With HSE03, we obtain for the monoclinic AlInTe₃(010) surface (space group P2₁/c) (12.2 Å thin film) a valence band maximum below the vacuum level of 5.93 eV.

Calculations on Mg2ZnHgSe2Te2 (space group Amm2) with GGA-PBEsol yield an average nearest-neighbor distance around Mg (CN = 4) of 2.674 Å.